cubic CuInSn (F-43m), (110)-oriented surface, film 8.9 angstroms in thickness
functional: r2SCAN
mean distance to the nearest neighbour: 2.692 Å
distance between the film's outermost nuclei: 6.988 Å
shortest distance between two atoms: 2.628 Å

orthorhombic SrPtIn (Pnma), (010)-oriented surface, film 9.1 angstroms in thickness
functional: r2SCAN
mean distance to the nearest neighbour: 2.848 Å
distance between the film's outermost nuclei: 6.954 Å
shortest distance between two atoms: 2.710 Å